Simulation summary

formula & space group & functional & computed least direct gap [eV] & computed band gap with spin-orbit coupling [eV] & density [g/cm³] & energy above competing phases [meV/atom] \\
\hline
cubic RuSeS & P213, no. 198 & HSE06 & 2.00 & 1.61 & 7.34 & 20 \\